compound  case  functional  remark  saddle-point energy relative to the neutral site and a free H atom [eV]
V_O near the interfaces of SiO$_2$ on polar-terminated GaN  6.1 Å into the amorphous SiO2 from interface 1, the Ga face, (0001), of GaN against SiO2, total charge 0, reaction: Si-Si + a free H atom → Si• + H-Si, or a bridge of H  r²SCAN+rVV10  one path at one site in one model; a doubtful saddle; no saddle lies above both ends; not checked against measurements  -0.17
regular Si-O bond near the a-Al$_2$O$_3$/a-SiO$_2$ interface  0.4 Å into the amorphous Al2O3 from interface 1, total charge 0, reaction: among the atoms of Si-O + a free H atom, a step that breaks Al-O, Al-O and Al-O and forms Al-O and O-H  RPBE  one path at one site in one model; a more direct path may be much lower; not checked against measurements  1.43